Crystal	System	Method	Remark	Result
ClF3 adsorbed on bare Si(100), with buckled dimers (p(2×2))	coverage 0.85 per nm², reacted: split into Cl (on Si) and 3 × F (on Si), 3 Cl-F bonds opened	r²SCAN+rVV10	-	shortest bond from adsorbate Cl to surface Si 2.07 Å; shortest bond from adsorbate F to surface Si 1.60 Å
atomic Cl adsorbed on Si-terminated tetragonal MoSi2(112) precovered with 3.2 Cl per nm²	surface cell area 1.24 nm²	rev-vdW-DF2	-	shortest bond from adsorbate Cl to surface Si 2.09 Å
atomic Cl adsorbed on bare NiSi(010), in the setting Pnma, whose b is the shortest axis	θ = 0.89 nm⁻²	vdW-DF2	the thin slab distorts; the surface is metastable, as it has a lower form	shortest bond from adsorbate Cl to surface Si 2.15 Å
MoCl<sub>5</sub>(ads) on dehydrated amorphous SiO<sub>2</sub>, 1.4 free OH per 100 Å², strained Si exposed	associative (non-dissociative) adsorption at 0.69 nm⁻²	r²SCAN+rVV10	one small patch, and a learned potential made the glass; the surface is metastable, as it has a lower form; at best metastable, as a reacted form is lower in r2SCAN+rVV10	shortest bond from adsorbate Cl to surface Si 2.30 Å; shortest bond from adsorbate Mo to surface O 2.22 Å; largest change in Mo-Cl bond length on adsorption 0.233 Å
atomic Cl adsorbed on amorphous Si3N4 with 4.3 F and 4.3 NH per nm²	θ = 0.86 nm⁻²	r²SCAN+rVV10	one small patch, and a learned potential made the glass; the surface is metastable, as it has a lower form; a bond of the surface opens	shortest bond from adsorbate Cl to surface Si 2.04 Å